Computed values

When Co5Ni3Pd2 [Amm2] is calculated with SevenNet-0 (machine-learned potential), the Hill-averaged shear modulus G_H is 66.42 GPa, the isotropic Young's modulus in the Voigt–Reuss–Hill (VRH) scheme is 179.3 GPa, the VRH Poisson's ratio is 0.349, the polycrystalline longitudinal sound velocity is 5.480 km/s, the v_t (polycrystal) is 2.635 km/s and the Debye temperature from elastic constants is 386.7 K.
We ran SCAN+rVV10 on L10 FePd [P4/mmm] (spins parallel) and found that its atomic volume is 13.4 Å^3/atom.
We ran r2SCAN meta-GGA on GaZnHf [P6₃/mmc] and found that its near-Fermi-level density of states (DOS, window half-width ≈ 0.2 eV) is 0.330 states/eV per atom.
When BiSc₅Se₄ [Immm] is calculated with DFT (PBEsol), the wavenumber of the lowest-lying optical phonon at the Brillouin zone centre (negative if imaginary) is 46.62 1/cm.
We ran optPBE-vdW on Co2Pd3Ni4 [C2/m] and found that its magnetic moment is 0.80 μ_B/atom.
When SnVTi₂ [P4₂/mmc] is calculated with HSE06 hybrid DFT, the calculated band gap E_g is 0.00 eV.
We ran MACE-MPA-0 (machine-learned potential) on BiSr₃O₆ [R-3] (uniaxial strain ε = +0.5% along [0001]) and found that its elastic strain energy is 0.108 meV per atom and its σ_uniaxial (tensile > 0) is 0.425 GPa.
We ran DFT (PBEsol) on CoCeSb₂ [P4/nmm] (parallel magnetic moments) and found that its magnetic moment is 0.20 μ_B/atom.
We ran DFT-LDA on PtHf₃S₆Se₂ [C2/m] and found that its calculated band gap E_g is 0.52 eV.
We ran TM on LaTiSbO6 [P312] and found that its atomic volume is 13.6 Å^3/atom.
We ran r²SCAN+rVV10 on Co₆MnMo [P-6m2] (remark: doubtful) and found that its near-Fermi-level density of states (DOS, window half-width ≈ 0.2 eV) is 0.964 states/eV per atom, its near-E_F spin polarization is -21.42 % and its maximum local spin moment is 3.378 μB.
When MgGeTeO₆ [P312] (lattice fixed to that of CdGeTeO₆) is calculated with r2SCAN meta-GGA, the calculated band gap E_g is 3.07 eV.
We ran DFT (PBEsol) on HgInLaTe₃ [Cmcm] and found that its calculated E_g^dir is 0.885 eV.
When ordered GaAs₀.₄Sb₀.₆ [I-4m2] is calculated with vdW-DF-cx (remark: doubtful: it includes the strain energy of another functional's geometry), the formation enthalpy is -0.17 eV/atom.
We ran SCAN+rVV10 on Bi2O2Te [I4/mmm] and found that its near-Fermi-level density of states (DOS, window half-width ≈ 0.2 eV) is 0.047 states/eV per atom.
We ran r2SCAN meta-GGA on PbInFe [Ima2] and found that its near-Fermi-level density of states (DOS, window half-width ≈ 0.2 eV) is 0.488 states/eV per atom, its near-E_F spin polarization is -32.83 % and its maximum local spin moment is 2.684 μB.